harmonic transition-state theory on r2SCAN+rVV10//rev-vdW-DF2 predicts that the reaction Ni(cyclo[C(CHCH3)CHCHCHCH])(EtCp)* → Ni(EtCp)* + cyclo[C(CHCH3)CHCHCHCH]* on Ni(111) (remark: the same calculation in rev-vdW-DF2 missed its lab check on barriers; its magnetic state may differ from rev-vdW-DF2's) has a decadic logarithm of the forward rate coefficient in s⁻¹ at 200 °C of 7.8, a decadic logarithm of the forward rate coefficient in s⁻¹ at 300 °C of 8.8, a decadic logarithm of the forward rate coefficient in s⁻¹ at 400 °C of 9.5 and a log10 of the reverse rate coefficient in s⁻¹ per surface site at 300 °C, for unit coverages of the reacting species of 7.6. RPBE on r2SCAN+rVV10 geometries gives Rh (single atom) / free-standing pristine 1L 1T-HfSe2 (remark: the same calculation in r2SCAN+rVV10 missed its lab check; may not be converged) a transition-state energy relative to the isolated atom, for passage through the sheet of -2.20 eV. DFT (r2SCAN) gives an O atom (bonded to 2 In and 1 Ga; 3.99 Å from the defect) at interstitial H (charge -1; as H on metal; nearest metals In at 1.8 Å, Zn at 2.7 Å, Zn at 2.7 Å, Ga at 2.9 Å and Ga at 3.3 Å) in amorphous InGaZnO4 of low density (5.24 g/cm³) (remark: such values missed their lab check; a learned potential made the glass; usually not the lowest form at this charge) an electric quadrupole coupling constant C_Q of the O-17 nucleus of 4.09 MHz and an EFG asymmetry parameter η of 0.25. ωB97X-D3(BJ) gives an intermediate of the gas-phase ligand exchange Nb((CH3)3CN)(N(CH3)2)3 + BH3 → NbH((CH3)3CN)(N(CH3)2)2 + BH2N(CH3)2 (singlet, both breaking and forming bonds present) a B–N distance (bond formed in the reaction) of 1.55 Å and a B-N MBO (bond formed on reaction) of 0.87. PBEsol on r2SCAN+rVV10 geometries predicts that anatase-type TiO2 with Zr occupying 1 of the Ti sites in 8 formula units ((001) film at -2% biaxial strain, space group P1, the ideal anatase cell's axes a ≤ b) (remark: not checked against measurements) has an avg. Ti Born effective charge (BEC, aa component) of 6.49 e, an average Ti Born charge Z* parallel to b of 6.49 e, a mean Ti Born charge Z* parallel to the c axis of 5.40 e, an avg. Zr Born effective charge (BEC, aa component) of 5.87 e, an average Zr Born charge Z* parallel to b of 5.87 e and a mean Zr Born charge Z* parallel to the c axis of 5.68 e. PBE0-D3(BJ)//ωB97X-D3(BJ) predicts that gaseous Hf(vinyl)(OMe)3 (name: trimethoxo(vinyl)hafnium) (remark: not checked against measurements; the ion is at best metastable) has an electron affinity (adiabatic) of -0.48 eV and an anion vertical electron detachment energy (VEDE) of 0.58 eV. scalar-relativistic CCSD(T) predicts that an isolated pair of neutral W and Pb atoms (lowest electronic state found, spin-unrestricted) (remark: unlike r2SCAN's) has a net number of unpaired electrons at 1.2 Å of 0.00 and a net number of unpaired electrons at 2.2 Å of 2. DFT (r2SCAN) predicts that an O atom (bonded to 2 In, 1 Ga and 1 Zn; 2.53 Å from the defect) at an O vacancy holding one H (charge +1; as H on metal; the missing O was bonded to 3 In and 1 Ga; nearest metals In at 2.2 Å, In at 2.2 Å, In at 2.3 Å, Ga at 2.4 Å and In at 3.1 Å) in a-InGaZnO (In:Ga:Zn = 4:1:1) (remark: such values missed their lab check; a learned potential made the glass) has an electric quadrupole coupling constant C_Q of the O-17 nucleus of 4.56 MHz and an EFG asymmetry parameter η of 0.31. r2SCAN+rVV10 predicts that a C atom (bonded to 3 H and C; C-C 1.52 Å; one of 2 alike) of gaseous 1,3-diisopropyltriazene (Htriaz) (isolated gas-phase molecule) has a d(C–H) of 1.09 Å. BEEF-vdW on rescaled rev-vdW-DF2 geometries gives outward diffusion of H at the Al-terminated Al3Ta(110) surface (1.4 H atoms/nm², from its most stable site 2.15 to 4.3 Å deep to that up to 2.15 Å deep) (remark: not checked against measurements) an energy barrier for the entire pathway, neglecting zero-point vibrational energy of 0.34 eV. rev-vdW-DF2 predicts that the reaction CH2CNH* → CH2CN* + H* on Si-terminated NiSi2(111) (remark: not checked against measurements) has a surface reaction energy ΔE, each adsorbate in its own cell of 0.42 eV. r2SCAN+rVV10 gives the etch step (*Si)GeH3 + HF(g) + H2O(g) → *SiH + GeH3F(g) + H2O(g) (HF breaking the last Ge-Si back bond, with H2O as the proton's relay) on hydrogen-terminated silicon (111) with one Si-H bond per top-layer atom (1.15 nm² slab model) (remark: its k-points omit Γ, so the gap may be too wide) an E_HOMO (slab, before reaction, vs. vacuum) of -5.06 eV, a slab LUMO energy vs. vacuum before the reaction step of -3.62 eV, a slab HOMO energy vs. vacuum after reaction, with any gas-phase product removed of -5.05 eV and a lowest unoccupied energy level of the slab relative to vacuum after the reaction step and removal of any gaseous product of -3.62 eV.